First-principles data

Formula  Symmetry  Case  Functional  Remark  Result
intermetallic SrAgZn<sub>2</sub>In  Imm2, #44  -  HSE  -  density of electronic states g(E) within roughly 0.2 eV on either side of the Fermi level 0.445 states/eV per atom
hafnium platinum germanide (HfPtGe)  P-62m, #189  (10-10) surface plane, 17.4 Å slab  r2SCAN-L  -  density of electronic states g(E) within roughly 0.2 eV on either side of the Fermi level 0.525 states/eV per atom
Fe2Pt2Ni5  C2/m  -  GGA-PBEsol  -  density of electronic states g(E) within roughly 0.2 eV on either side of the Fermi level 1.106 states/eV per atom; spin polarisation near the Fermi level -66.76 %; maximum site-projected spin moment 2.776 μ_B
(110)-oriented intermetallic YSc<sub>2</sub>Ni<sub>3</sub> surface  P4/mmm, #123  6.8 Å slab  r²SCAN  doubtful  density of electronic states g(E) within roughly 0.2 eV on either side of the Fermi level 0.734 states/eV per atom
calcium iridium phosphide (CaIrP)  P2<sub>1</sub>3, #198  (001) surface plane, 9.2 Å slab  GGA-PBEsol  -  density of electronic states g(E) within roughly 0.2 eV on either side of the Fermi level 0.572 states/eV per atom
(10-10)-oriented intermetallic ScRu<sub>3</sub>Sn<sub>2</sub> surface  P-3m1, #164  3.9 Å slab  HSE  -  density of electronic states g(E) within roughly 0.2 eV on either side of the Fermi level 0.577 states/eV per atom
(11-20)-oriented intermetallic SrAl surface  R-3m, #166  8.9 Å slab  r2SCAN+rVV10  -  density of electronic states g(E) within roughly 0.2 eV on either side of the Fermi level 0.992 states/eV per atom
IrPdGe2  Pmn21  -  LDA  -  density of electronic states g(E) within roughly 0.2 eV on either side of the Fermi level 0.193 states/eV per atom
palladium silver antimonide (Pd<sub>2</sub>AgSb)  Fm-3m, #225  (110) surface plane, 9.1 Å slab  HSE  doubtful  density of electronic states g(E) within roughly 0.2 eV on either side of the Fermi level 0.377 states/eV per atom
(110)-oriented intermetallic BaYIn<sub>2</sub> surface  P4/mmm, #123  13.8 Å slab  LDA  -  density of electronic states g(E) within roughly 0.2 eV on either side of the Fermi level 0.815 states/eV per atom
intermetallic V<sub>5</sub>Al  Cmmm, #65  -  r²SCAN  -  density of electronic states g(E) within roughly 0.2 eV on either side of the Fermi level 0.891 states/eV per atom
(101)-oriented intermetallic TiHg surface  P4/mmm, #123  14.4 Å slab  GGA-PBEsol  doubtful  density of electronic states g(E) within roughly 0.2 eV on either side of the Fermi level 1.127 states/eV per atom; spin polarisation near the Fermi level 4.42 %; maximum site-projected spin moment 0.946 μ_B
(110)-oriented intermetallic Ir<sub>3</sub>PtGa<sub>4</sub> surface  P4/mmm, #123  10.3 Å slab  HSE  -  density of electronic states g(E) within roughly 0.2 eV on either side of the Fermi level 0.241 states/eV per atom
(001)-oriented intermetallic Au<sub>2</sub>Ag<sub>8</sub>In surface  C2/m, #12  12.5 Å slab  HSE  -  density of electronic states g(E) within roughly 0.2 eV on either side of the Fermi level 0.235 states/eV per atom
MgLaPd4In2  R-3m  (11-20) surface, 4.5 Å film  LDA  -  density of electronic states g(E) within roughly 0.2 eV on either side of the Fermi level 0.476 states/eV per atom
Ba2IrO4  I4/mmm  (100) surface, 8.0 Å film  SCAN+rVV10  -  density of electronic states g(E) within roughly 0.2 eV on either side of the Fermi level 0.621 states/eV per atom